Compound & Space group & Case & Theory & Remark & Result \\
\hline
bare, unpassivated (001) surface of the C54 polymorph of TiSi$_{2}$ & - & surface Ti atom (bonded to 6 Si, and to O of the adsorbate; 0.2 Å below the adsorbate-free surface's top heavy atom) beside reacted O2 (split into 2 × O (on Si and Ti)), adsorbate coverage of 0.64 per nm² & r2SCAN on r2SCAN+rVV10 geometries & the thin slab distorts; the surface is metastable, as it has a lower form; other products may be lower & Ti Bader charge (ground state) 1.28 e; final-state Bader charge of Ti, including the core-hole charge 0.88 e \\
bare, unpassivated (100) TiN & - & surface Ti atom (bonded to 5 N, and to O of the adsorbate; 0.1 Å below the adsorbate-free surface's top heavy atom; one of 2 alike) beside reacted CF3COOH (split into C2F3O2 (on Ti) and H (on N)), adsorbate coverage of 0.86 per nm² & r2SCAN on r2SCAN+rVV10 geometries & other products may be lower & Ti Bader charge (ground state) 1.90 e; final-state Bader charge of Ti, including the core-hole charge 1.52 e \\
pristine (101) facet of anatase TiO$_{2}$ & - & surface Ti atom (bonded to 5 O, and to Cl of the adsorbate; 0.7 Å below the adsorbate-free surface's top heavy atom) beside intact adsorbed MoO2Cl2, adsorbate coverage of 0.86 per nm² & r2SCAN on r2SCAN+rVV10 geometries & partly dissociated, with a bond stretched by over 18% & Ti Bader charge (ground state) 2.30 e; final-state Bader charge of Ti, including the core-hole charge 2.07 e \\
amorphous HfO2 between TiN(001) electrodes with 5.2 more O per nm² & - & Ti atom (bonded to 5 O at 1.77 to 2.49 Å and 1 N at 2.23 Å; bonded to the added O; 2.0 Å into the amorphous HfO2 from the electrode's outer plane) at interstitial O (1.5 Å into the amorphous HfO2 from the electrode's outer plane) in a stack & r²SCAN & one small model of the interface; the stack has a lower, rebuilt form; includes a wider rearrangement of the stack; atoms move off their sites & Ti Bader charge (ground state) 2.26 e; number of extra electrons on the core-ionised atom in bands within approximately 1 eV of the Fermi level 0.87 \\
tetragonal SrTiO$_{3}$ & I4/mcm & oxygen–titanium divacancy (VO–VTi), charge -2, on the O site with 2 Ti at 1.96 Å and 4 Sr at 2.67 to 2.85 Å, atom: Ti with 5 O at 1.78 to 1.95 Å, 2.1 Å from the defect & r²SCAN & - & net Bader charge on Ti in the ground state 2.18 e; Δq$_{Bader}$(Ti) relative to the pristine bulk -0.11 e \\
one Ti atom on suspended single-layer 1H-MoS$_{2}$ containing one Mo vacancy & - & at its adsorption site & r2SCAN+rVV10 & - & q$_{Bader}$(Ti) 1.69 e; Hirshfeld magnetic moment of Ti 0.00 Bohr magnetons; total spin magnetic moment 0 Bohr magnetons; shortest titanium–sulfur distance 2.41 Å; shortest titanium–molybdenum distance 3.19 Å \\